Computed values

AlB2-type vanadium diboride [P6/mmm] was studied in r²SCAN, where its density equals 5.181 g/cm³, its mean distance to the nearest neighbour equals 1.912 Å, its lattice constant a equals 2.985 Å, its lattice constant c equals 3.013 Å and its mean distance from the V site to its 12 nearest neighbours equals 2.289 Å. In the lab, it shows a density of 5.1 g/cm³ (hexagonal, X-ray) and a = 2.998, c = 3.056 Å (C32, V-rich).
orthorhombic MgNiAg4Si2S8 [Amm2] was studied in r²SCAN, where its density equals 4.128 g/cm³, its mean distance to the nearest neighbour equals 2.257 Å, its lattice constant a equals 7.659 Å, its lattice constant b equals 7.428 Å, its lattice constant c equals 11.70 Å and its mean distance from the Ni site to its 4 nearest neighbours equals 2.310 Å.